Computed values

Within rev-vdW-DF2, Mo2ZrWSe8 [Pmm2] is found to have a mean atomic volume of 21.4 Å³ per atom.
Within PBE+D3(BJ), ZrBr2Cl2 [P2] is found to have a mean atomic volume of 29.9 Å³ per atom.